* O-vacancy defect near the interface of an amorphous HfO2 film on amorphous Al2O3, 3.0 Å into the amorphous HfO2 from interface 1, at a site bonded to 3 Hf: r2SCAN meta-GGA (remark: one site in one model; shallow levels aren't counted; a lower structure may be missing) energetically favored charge state with the Fermi level at the top of the valence band of amorphous HfO2 2 e, stable charge state with the Fermi level at the conduction band minimum of a-HfO2 0.00 e